Simulation summary

amorphous InGaZnO4 (a-InGaZnO4), O atom (bonded to 4 In; 2.46 Å from the defect) at an O vacancy (charge 0; the missing O was bonded to 3 In and 1 Zn; nearest metals In at 1.3 Å, In at 2.1 Å, Zn at 2.2 Å, In at 2.9 Å and Ga at 3.0 Å) by HSE06 on r2SCAN geometries (remark: such values missed their lab check; a learned potential made the glass) => ¹⁷O NMR quadrupolar coupling parameter C_Q -2.09 MHz
clean Ru(0001) surface, full inhibitor layer of butanoic acid (bound by nPrCOOH → C4H7O2* + ½ H2), 1.57 nm² supercell, coverage of 6.3 molecules/nm² by optB88-vdW//r2SCAN+rVV10 (remark: r2SCAN+rVV10 missed its lab check on layers' densities and losses) => reaction energy per molecule, averaged over the layer -1.65 eV, adsorption reaction energy of the weakest-bound molecule in the layer (negative = exothermic) -1.48 eV
amorphous SiO2 with 4.1 OH/nm², reaction W(CO)6 → W(CO)5* + CO at a full inhibitor layer of (dimethylamino)trimethylsilane (bound by SiMe3(NMe2) + H* → SiC3H9* + C2H7N; 2.8 per nm²), less one molecule per cell,, 1.45 nm² periodic slab model by r2SCAN+rVV10 (remark: one patch of a glass that a learned potential made; the slab has a lower form) => Bader charge on the reacting O atom in the transition state -1.67 e, Bader charge on the reacting W atom in the transition state 1.59 e, Bader charge on the reacting C atom in the transition state 1.17 e
bare (-111) surface of the monoclinic polymorph of HfO2, ordered monolayer of the thiol C11H24S (R-SH → RS* + H*, R = undecyl, H* on a surface anion) by optB88-vdW on rev-vdW-DF2 geometries (remark: this kind of calculation missed its lab check; at one density or more, protons moved, so the layer isn't quite the equation's product) => surface coverage giving the lowest energy per molecule, out of 2.29 and 4.58 2.29 molecules/nm²